Computed values

bare (110) face of tungsten, reaction [C4H9S]* + SiH2I2 → I* + [C4H9S]SiH2I* at a full inhibitor layer of butanethiol (bound by BuSH → C4H9S* + ½ H2; 6.1 per nm²), less one molecule per cell,, at a gas pressure of 10 Pa, in a 1.48 nm² simulation cell by transition-state theory on rev-vdW-DF2//r²SCAN+rVV10 (remark: not checked against measurements; from a constrained structure, not a true saddle; the reference layer relaxed to a lower form; the top may be a constrained point on the way into the layer; with estimated vibrations) => Arrhenius activation energy for reaction from the adsorbed state (400 °C) 0.14 eV, decadic logarithm of the rate coefficient in s⁻¹ for reaction out of the adsorbed state at 400 °C 12.1, log10 of the reaction probability per impingement at T = 400 °C -3.0
amorphous HfO2 with 6.7×10¹⁴ OH/cm², reaction O-H* + Hf(NMe2)4 → O-Hf(NMe2)3* + HNMe2 (Hf(NMe2)4 = tetrakis(dimethylamido)hafnium) at a full inhibitor layer of (3-aminopropyl)triethoxysilane (bound by APTES + H* → SiC7H18NO2* + C2H6O; 1.7 per nm²), at a gas pressure of 10 Pa, in a 1.19 nm² simulation cell by transition-state theory on ωB97M-V//r²SCAN+rVV10 (remark: not checked against measurements; from a constrained structure, not a true saddle; one patch of a glass that a learned potential made; the separated products may be too high; the true top may be higher; with estimated vibrations) => lg(r_net / s⁻¹) per site, competing pathways excluded, T = 150 °C -11.5, lg(r_net / s⁻¹) per site, competing pathways excluded, T = 250 °C -10.3, lg(r_net / s⁻¹) per site, competing pathways excluded, T = 350 °C -9.5
bare Cu(111), TiBr4 adsorbed on a full inhibitor layer of aniline (bound by aniline → C6H6N* + ½ H2; 5.4 per nm²), 1.48 nm² cell, gas at 10 Pa by transition-state theory on rev-vdW-DF2//r²SCAN+rVV10 (remark: not checked against measurements; with estimated vibrations) => lg θ_eq for molecular adsorption at 400 °C, with no reactions considered -10.9
bare cubic TaN(100), distorted, reaction [C4H9O3P]H* + HfCl4 → [C4H9O3P]HfCl3* + HCl at a full inhibitor layer of butylphosphonic acid (bound by BuPO3H2 → PC4H10O3* + ½ H2; 5.2 per nm²), less one molecule per cell,, simulation cell cross-section 1.54 nm² by r²SCAN+rVV10 (remark: not checked against measurements; the ideal slab's distortion is peculiar to this cell; the reference layer relaxed to a lower form) => reaction energy from the separated reactants to the separated products 0.60 eV
bare Ru(0001), reaction C4H7O2* + H2O → nPrCOOH + OH* at a full inhibitor layer of butanoic acid (bound by nPrCOOH → C4H7O2* + ½ H2; 6.3 per nm²), 1.57 nm² cell by r²SCAN+rVV10 (remark: this method missed its lab check on layers' densities and losses) => reaction energy from the separated reactants to the adsorbed products 0.16 eV, reaction energy from the separated reactants to the separated products 1.67 eV, gaseous product desorption energy 1.51 eV
bare TiN(100) slab, reaction C2H5S* → C2H4 + SH* at a full inhibitor layer of diethyl disulfide (bound by Et2S2 → 2 C2H5S*; 2.8 per nm²), simulation cell cross-section 1.78 nm² by r²SCAN+rVV10 (remark: this method missed its lab check on layers' densities and losses) => heat of reaction at the DFT energy level (ΔE), to adsorbed products 1.11 eV, energy change of reaction, with the gaseous product released from the surface 1.46 eV, gaseous product desorption energy 0.35 eV
amorphous SiO2 with 4.1×10¹⁴ OH/cm², reaction O-H* + Ir(acac)3 → O-Ir(acac)2* + Hacac (Ir(acac)3 = tris(acetylacetonato)iridium) at a full inhibitor layer of (dimethylamino)trimethylsilane (bound by SiMe3(NMe2) + H* → SiC3H9* + C2H7N; 2.8 per nm²), less one molecule per cell,, at a gas pressure of 10 Pa, in a 1.45 nm² simulation cell by transition-state theory on ωB97M-V//r²SCAN+rVV10 (remark: not checked against measurements; one patch of a glass that a learned potential made; the slab has a lower form; with estimated vibrations) => log10 of the desorption rate constant of the gaseous product in s⁻¹ at 250 °C 8.5
bare (0001) face of cobalt, reaction Hf(MeCp)2Me2 → Hf(MeCp)Me2* + MeCp* (Hf(MeCp)2Me2 = dimethylbis(methylcyclopentadienyl)hafnium), at a gas pressure of 10 Pa, in a 1.47 nm² simulation cell by transition-state theory on rev-vdW-DF2//r²SCAN+rVV10 (remark: this method missed its lab check on sticking probabilities; from a constrained structure, not a true saddle; with estimated vibrations) => decadic logarithm of the rate coefficient in s⁻¹ for reaction out of the adsorbed state at 250 °C 2.8
amorphous Ta2O5 (4.7 OH·nm⁻²) following chemisorption of Ru(chd)(CO)3 as Ru(chd)(CO)2* + CO, reaction Ru(chd)(CO)2* + H2 → RuH(CO)2(chd·H)* (and then RuC8H10O2 leaves to the gas), simulation cell cross-section 1.27 nm² by rev-vdW-DF2//r²SCAN+rVV10 (remark: not checked against measurements; a higher saddle may lie on the way; a lower path may exist; one patch of a glass that a learned potential made; the precursor's own reaction is doubtful; the saddle may be that of another motion; the slab has a lower form) => reaction barrier from the adsorbed state 0.81 eV, apparent activation energy relative to the separated reactants 0.73 eV
a-Al2O3 surface covered with fluorine at 7.2 atoms/nm², reaction HfCl4 → HfCl3* + Cl* at a full inhibitor layer of aniline (bound by aniline → aniline*; 0.9 per nm²), at a gas pressure of 10 Pa, in a 1.11 nm² simulation cell by transition-state theory on optB88-vdW//r²SCAN+rVV10 (remark: not checked against measurements; in the adsorbed product the ligand only bridges to the surface; one patch of a glass that a learned potential made; the product can fall back, so it assumes a further step that takes 1 s; the slab has a lower form; with estimated vibrations) => lg(r_net / s⁻¹) per site, competing pathways excluded, T = 150 °C -1.3, lg(r_net / s⁻¹) per site, competing pathways excluded, T = 250 °C -2.6, lg(r_net / s⁻¹) per site, competing pathways excluded, T = 350 °C -4.5
bare (111) face of platinum, reaction HfCl4 → HfCl3* + Cl* at a full inhibitor layer of butylphosphonic acid (bound by BuPO3H2 → PC4H10O3* + ½ H2; 4.8 per nm²), less one molecule per cell,, simulation cell cross-section 1.67 nm² by r²SCAN+rVV10 (remark: not checked against measurements; an unconfirmed saddle; the reference layer relaxed to a lower form) => apparent activation energy relative to the separated reactants -1.70 eV, reaction barrier from the adsorbed state 0.85 eV, change in transition-state energy due to the inhibitor (inhibited − uninhibited, most favorable site on each) -0.01 eV
bare (110) face of molybdenum, reaction [C6H5N]H* + Mo(MeCp)(CO)2(NO) → [C6H5N]Mo(CO)2(NO)* + MeCpH (Mo(MeCp)(CO)2(NO) = dicarbonyl(methylcyclopentadienyl)(nitrosyl)molybdenum) at a full inhibitor layer of aniline (bound by aniline → C6H6N* + ½ H2; 2.6 per nm²), at a gas pressure of 10 Pa, in a 1.54 nm² simulation cell by transition-state theory on optB88-vdW//r²SCAN+rVV10 (remark: not checked against measurements; an upper limit; from a constrained structure, not a true saddle; the true top may be higher; with estimated vibrations) => decadic logarithm of the rate coefficient in s⁻¹ for reaction out of the adsorbed state at 250 °C -14.6